Simulation summary

* amorphous InGaZnO4 generated with a cooling rate of 270 K/ps, In atom (bonded to 5 O; 2.75 Å from the defect) at an O vacancy holding one H (charge +1; as H on metal; the missing O was bonded to 2 In and 2 Ga; nearest metals Ga at 1.9 Å, In at 2.2 Å, Ga at 2.6 Å, In at 2.8 Å and In at 3.5 Å): r²SCAN (remark: not checked against measurements; a learned potential made the glass; without the cell's charged background, about 0.2 eV higher per unit of positive charge; with the core hole its sign may differ) initial-state indium 1s core-electron binding energy minus its mean value in the film without defects 0.37 eV, change in the atom's initial-state In 1s binding energy on introducing the defect 0.19 eV